ZrMoS4 (space group P-6m2), Cl substituting for S (next to 3 Zr), under -1.6% of biaxial strain in the (0001) plane, 1 in 16
functional: PBE+D3(BJ)
a: 3.284 angstrom
lattice constant c: 12.16 angstrom
average distance from the impurity site to the 3 nearest atoms: 2.604 angstrom
atomic volume change ΔΩ/Ω<sub>0</sub>: 0.593 %